With r²SCAN, we obtain for Ag3Cu3P2S8 (space group P1, no. 1) an electron-phonon contribution to the band gap temperature coefficient at room temperature (fixed lattice) of -0.24 meV/K, a constant-volume zero-point band-gap renormalisation of -90 meV and an electron-phonon renormalization of the band gap at room temperature (fixed lattice) of -124 meV.